Simulation summary

crystal	space group	system	method	result
rhombohedral LaYAl2O6	R32	+2.4% biaxial strain in the (0001) plane	PBE	cell length a 5.491 Å; unit-cell edge length c 12.86 Å; ρ 5.603 g/cm3; mean NN distance 2.032 Å; minimum first-shell distance around Y 2.321 Å; first-shell Y bond distance (max.) 2.321 Å
cubic PdNiSi	F-43m	-	PBEsol	cell volume per atom 14.1 Å³/atom